r2SCAN + SOC predicts that electron transport in monoclinic SrBiO3 (No. 14) (remark: The undoped crystal's own electrons and holes change the coefficient by 10 μV/K or more up to 10¹⁸ per cm³ at 600 K and up to 10¹⁹ at 900 K, and the second set's often at heavier doping and lower temperature too. Those values hang on the gap, and on giving electrons and holes the same relaxation time. r2SCAN usually makes a gap too narrow. HSE06 gives these bands a gap of 1.06 eV) has a Seebeck coefficient at 300 K (doping 1e+18 per cm³) of -381 μV/K, a Seebeck coefficient at 300 K (doping 1e+19 per cm³) of -194 μV/K, a Seebeck coefficient at 300 K (doping 1e+20 per cm³) of -80 μV/K and a Seebeck coefficient at 300 K (doping 1e+21 per cm³) of -36 μV/K.
r2SCAN + SOC gives holes in CaZn2F6 (C2/m) a Seebeck coefficient at 300 K (doping 1e+18 per cm³) of 759 μV/K, a Seebeck coefficient at 300 K (doping 1e+19 per cm³) of 561 μV/K, a Seebeck coefficient at 300 K (doping 1e+20 per cm³) of 363 μV/K and a Seebeck coefficient at 300 K (doping 1e+21 per cm³) of 171 μV/K.
r2SCAN + SOC gives electron transport in tetragonal Sr4Al6MoO16 (No. 119) (remark: The electrons are so heavy that they may hop rather than move in bands, which the calculation assumes) a Seebeck coefficient at 300 K (doping 1e+18 per cm³) of -693 μV/K, a Seebeck coefficient at 300 K (doping 1e+19 per cm³) of -495 μV/K, a Seebeck coefficient at 300 K (doping 1e+20 per cm³) of -298 μV/K and a Seebeck coefficient at 300 K (doping 1e+21 per cm³) of -101 μV/K.
HSE06 + SOC gives p-type transport in orthorhombic Ba2Ge5N8 (No. 31) a Seebeck coefficient at 300 K (doping 1e+18 per cm³) of 690 μV/K, a Seebeck coefficient at 300 K (doping 1e+19 per cm³) of 492 μV/K, a Seebeck coefficient at 300 K (doping 1e+20 per cm³) of 294 μV/K and a Seebeck coefficient at 300 K (doping 1e+21 per cm³) of 94 μV/K.
HSE06 + SOC predicts that holes in CuAlSiSe4 (I-4) has a Seebeck coefficient at 300 K (doping 1e+18 per cm³) of 674 μV/K, a Seebeck coefficient at 300 K (doping 1e+19 per cm³) of 477 μV/K, a Seebeck coefficient at 300 K (doping 1e+20 per cm³) of 287 μV/K and a Seebeck coefficient at 300 K (doping 1e+21 per cm³) of 131 μV/K.
HSE06 + SOC predicts that electron transport in orthorhombic RbNa2BO3 (No. 59) has a Seebeck coefficient at 300 K (doping 1e+18 per cm³) of -395 μV/K, a Seebeck coefficient at 300 K (doping 1e+19 per cm³) of -205 μV/K and a Seebeck coefficient at 300 K (doping 1e+20 per cm³) of -64 μV/K.
HSE06 + SOC predicts that p-type transport in orthorhombic ordered BaTe0.5Se0.5 (No. 59) has a Seebeck coefficient at 300 K (doping 1e+18 per cm³) of 449 μV/K, a Seebeck coefficient at 300 K (doping 1e+19 per cm³) of 263 μV/K, a Seebeck coefficient at 300 K (doping 1e+20 per cm³) of 133 μV/K and a Seebeck coefficient at 300 K (doping 1e+21 per cm³) of 41 μV/K.
HSE06 + SOC predicts that electrons in Sc2Te3 (C2/m) has a Seebeck coefficient at 300 K (doping 1e+18 per cm³) of -466 μV/K, a Seebeck coefficient at 300 K (doping 1e+19 per cm³) of -292 μV/K, a Seebeck coefficient at 300 K (doping 1e+20 per cm³) of -121 μV/K and a Seebeck coefficient at 300 K (doping 1e+21 per cm³) of -27 μV/K.